First-principles data

[DFT-r2SCAN] aktashite (Hg₃Cu₆As₄S₁₂): hole mass (harmonic mean over directions) = 0.290 m_e
[DFT-PBEsol] Cu₃NaO₂ (No. 166): hole mass (harmonic mean over directions) = 0.784 m_e